Simulation summary

NaCoTaO4 (space group C2/m)
functional: r²SCAN+U
calculated minimum vertical gap between the valence and conduction bands: 1.25 eV